{"formula": "amorphous Ge37In13Se50", "xc": "r²SCAN+rVV10", "remark": "a learned potential made the glass", "mass density (ρ) [g/cc]": 5.113, "Young's modulus E [GPa]": 33.288, "average atomic coordination": 3.263, "average distance between bonded atoms [Å]": 2.578, "formation energy [eV/atom]": -0.232}
{"formula": "amorphous 49.1ZrO2·13.8La2O3·25.2SiO2·11.9Y2O3", "xc": "r²SCAN+rVV10", "remark": "a learned potential made the glass", "mass density (ρ) [g/cc]": 5.14}
{"formula": "amorphous Co82Hf18", "xc": "r2SCAN meta-GGA", "remark": "a learned potential made the glass; some cells are partly ordered", "mass density (ρ) [g/cc]": 10.6}
{"formula": "amorphous Hf0.72Sr0.28O1.067N0.436", "xc": "r²SCAN+rVV10", "remark": "a learned potential made the glass", "mass density (ρ) [g/cc]": 8.04}
{"formula": "amorphous 81.7SnO2·14.2In2O3·4.1Al2O3", "xc": "r²SCAN+rVV10", "remark": "a learned potential made the glass", "mass density (ρ) [g/cc]": 6.43}
{"formula": "amorphous 62.8SiO2·16.3Al2O3·20.9ZrO2", "xc": "r²SCAN+rVV10", "remark": "a learned potential made the glass", "mass density (ρ) [g/cc]": 2.909, "Young's modulus E [GPa]": 75.472, "average cation coordination number": 4.387, "average distance between bonded atoms [Å]": 1.775, "formation energy [eV/atom]": -3.121}
{"formula": "amorphous 81SiO2·19Al2O3", "xc": "a learned potential", "mass density (ρ) [g/cc]": 2.340, "total atom concentration [atoms/nm³]": 70.006, "average cation coordination number": 4.045}
{"formula": "amorphous Fe60Co17P23", "xc": "r2SCAN meta-GGA", "remark": "a learned potential made the glass", "mass density (ρ) [g/cc]": 7.23}